According to r2SCAN+rVV10, initially bare rutile GeO2(110), after replacing 5.6 O per nm² by S (simulation cell with a 1.07 nm² cross-section parallel to the surface) (remark: a rebuilt layer, which a real surface needn't reach; from a provisional projection; sensitive to the slab's thickness) has a mean ICOHP per S-Ge bond, added S with 2 Ge neighbors of -6.15 eV and a mean ICOBI per S–Ge bond, added S with 2 Ge neighbors of 0.87.

According to r2SCAN, bromine trapped by the aluminum vacancy in ScAl3 (Pm-3m) (4 Sc and 8 Al around Br, counting Al vacancy formation relative to pure Al, Br supplied by HBr with loss of H2) (remark: not checked against measurements) has a solution energy E_sol excluding zero-point energy of 2.62 eV and a solution energy E_sol including zero-point energy of 2.61 eV.

At the HSE06 level, a pair made of Ga substituting for Hf and an O vacancy defect in ZrHfO4 (Pc) (polar orthorhombic phase, Hf and Zr in alternate (001) planes, charge 0, spin 1/2, on the O site with 2 Hf and 1 Zr at a mean 2.11 Å, about C1 symmetry, nucleus: O with 2 Zr at 2.09 to 2.21 Å, 1 Hf at 2.19 Å and 1 Ga at 2.27 Å, 2.27 Å from the atom with the most spin) (remark: this charge is never the stable one) shows a ¹⁷O hyperfine coupling (Axx + Ayy + Azz)/3 of -12.3 MHz, an axial component of the ¹⁷O hyperfine tensor, (A∥ − A_iso)/2 of -2.17 MHz, a quadrupolar coupling constant χ of oxygen-17 of -1.66 MHz, an EFG asymmetry parameter η of 0.04, a site spin magnetisation (Voronoi-cell integration) of 0.017 electrons and a site-projected net spin of s character (PAW sphere) of 0.001 electrons.

At the PBEsol ΔSCF on r2SCAN+rVV10 geometries level, a surface Ni atom (bonded to 4 Si, and to S of the adsorbate; 0.2 Å above the adsorbate-free surface's top heavy atom) beside intact adsorbed SO2 on pristine NiSi(010) in the Pnma setting with b as the smallest lattice parameter (at a coverage of 0.89/nm²) (remark: its lab check passed, but had no case like this; the thin slab distorts; the surface is metastable, as it has a lower form) shows a Ni 2p3/2 chemical shift referenced to the substrate's own Ni 2p3/2 line of -0.54 eV.

At the RPBE//r2SCAN+rVV10 level, the reaction SnCl2(g) + H* → SnHCl2* (insertion in a surface bond) at a surface Sn atom next to Ge on H-terminated Ge(001)-(2×1) (cell cross-section 2.56 nm² parallel to the surface) (remark: not checked against measurements) shows an activation energy with respect to the adsorbed reactant of 0.97 eV, a relative energy of the transition state (zero = separated reactants) of 1.11 eV, an activation energy for the back reaction of 1.14 eV and an energetic span of the reaction path (largest rise from any state to a later one) of 1.11 eV.

At the PBEsol on HSE06 geometries level, C on O's site next to Hf on Zr's site in monoclinic ZrO2 (P21/c) (charge +1, spin 1/2, on the O site with 3 Zr at a mean 2.09 Å, about C1 symmetry, nucleus: C with 1 O at 1.44 Å, 1 Zr at 2.15 Å and 1 Hf at 2.22 Å, part of the defect and with the most spin) shows an A_iso(¹³C) of 61.9 MHz, a b(¹³C) (where A∥ = a + 2b) of 55.9 MHz and a site spin magnetisation (Voronoi-cell integration) of 0.638 electrons.

According to r2SCAN on HSE06 geometries, a pair made of Ga substituting for Si and a H interstitial in zincblende SiGe (an ordered alloy, charge -1, spin 1/2, about Cs symmetry, nucleus: Ge with 1 H at 1.72 Å, 2 Si at 2.36 Å and 1 Ga at 2.40 Å, 3.29 Å from the atom with the most spin) (remark: this charge is never the stable one; probably depends on the cell's size; the isotropic part lacks core polarization) has an isotropic ⁷³Ge hyperfine constant of -24.7 MHz and an anisotropic ⁷³Ge hyperfine coupling constant b (A∥ = a + 2b) of -8.88 MHz.

At the rev-vdW-DF2 level, the reaction CCHCH2CHCCHCH2CO* + O* → CCHCH2CHCCHCHCO* + OH* on Pt(111) (remark: this method missed its lab check) shows an activation barrier with respect to the separately adsorbed reactants of 1.23 eV.